K2Ga2S2TeSe [Pm]
functional: GGA-PBEsol
avg. NN distance at the K site (4 neighbors): 3.124 angstrom